Simulation summary

We ran PBE on the (100) surface of CrNi3 (I4/mmm) (6.9 Å film) (remark: not the ground state) and found that its work function is 4.66 eV.
When a (001) film of CaBr2 (about 11 Å thick, with Sr for the outermost Ca) is calculated with PBE, the electron affinity (EA) is 1.93 eV.